Computed values

| Compound | System | Method | ¹⁷O isotropic hyperfine coupling constant [MHz] | Electron–nuclear dipolar coupling constant T for ¹⁷O (A∥ = A_iso + 2T) [MHz] | ¹⁷O quadrupole coupling constant [MHz] | Local spin population from Voronoi analysis [electrons] |
|---|---|---|---|---|---|---|
| monoclinic HfO2 | La–vacancy complex (La_Hf–Va_O), charge 0, spin 1/2, on the O site with 3 Hf at a mean 2.08 Å, about C1 symmetry, nucleus: O with 4 Hf at 2.12 to 2.29 Å, 2.12 Å from the atom with the most spin | DD-PBE0 on HSE06 geometries | -18.8 | -1.99 | -1.00 | 0.015 |
| alpha-quartz SiO2 | Cr on the Si site (Cr_Si), charge -2, spin 2, about C2 symmetry, nucleus: O with 2 Si at 1.60 to 1.63 Å, 3.47 Å from the atom with the most spin, mean of 2 alike | DD-PBE0 on HSE06 geometries | -0.04 | -0.26 | -5.46 | 0.003 |